{"compound": "N adsorbed on clean Si(100)-p(2×2) with tilted dimers, 6.8 atoms/nm²", "system": "removal of one surface atom as Si(g), 1.18 nm² cell", "method": "HSE06//r²SCAN+rVV10", "remark": "not checked against measurements; a rebuilt layer, which a real surface needn't reach; an upper bound", "ΔE_rem (minimum over sites found, any ligands supplied by the surface) [eV]": 4.92}